Calculated properties

## trigonal Ba3SeTe2 (No. 164), holes in the valence band
r2SCAN + spin-orbit coupling results
highest power factor over relaxation time (with a coefficient of at least 100 microvolt per K, 300 K): 5.5 ×10¹⁰ W/(m K² s)

## L10 NiPt (P4/mmm), neutral Pt vacancy, Pt-rich
r2SCAN results
remark: ends as Ni on Pt's site, 4.6 Å from a vacancy of Ni
formation energy: 1.50 eV

## ML SnS/IrTe2
r2SCAN+rVV10 results
change of vacuum level on adding the sheet: -0.499 eV

## Rb2Hg2PuTe4 (C2/m)
r2SCAN+rVV10 results
field gradient Vzz (Hg): 11.4 ×10²¹ V/m²
field gradient's asymmetry (Hg): 0.68